Computed values

| Formula | System | Method | Remark | Result |
|---|---|---|---|---|
| gas-phase negative ion formation via e⁻ + InBr₂I → InBr₂ + I⁻ | - | B2GP-PLYP-D3(BJ)//ωB97X-D3(BJ) | not checked against measurements | thermochemical reaction threshold ΔE(0 K) -0.31 eV |
| cyclo[C(CH₂CH₃)(O)CHCHCHCHCH] surface species on molybdenum (110) | - | r2SCAN+rVV10//rev-vdW-DF2 | the same calculation in rev-vdW-DF2 missed its lab check | formation energy taking CH₄(g), H₂O(g) and H₂(g) as reference states 5.60 eV |
| HfSiO4 on Si(001) | O atom (bonded to 2 Si at 1.64 Å with an angle of 144°; 4.1 Å from the defect's centre; 0.1 Å into the Si from the interface) at a Si dangling bond (backed by three Si) (charge 0; spin moment 1 μB; 0.6 Å into the Si from the interface) in a stack | r2SCAN ΔSCF on HSE06 geometries | atoms' shifts narrowly missed their lab check; one small model of the interface; the mean of any spin-split line | ΔEB(O 1s) relative to the same atom in the defect-free system 0.01 eV |
| polar orthorhombic (Pca21) HfO2 with Sc on 6.25% of the cation sites and compensating vacancies on 1.56% of the O sites | (111) film at +2% biaxial strain, one quasi-random Hf30Sc2O63 cell | r2SCAN+rVV10 | - | effective number of nearest neighbors of Sc 6.0; mean interatomic distance from Sc to its bonded neighbors 2.142 angstrom; effective number of nearest neighbors of Hf 6.6; mean interatomic distance from Hf to its bonded neighbors 2.137 angstrom; effective number of nearest neighbors of O 3.4; mean interatomic distance from O to its bonded neighbors 2.138 angstrom |